Compound & Space group & Method & Mean atomic volume [A^3/atom] \\
\hline
CsBrF2 & R-3m & r²SCAN & 23.6 \\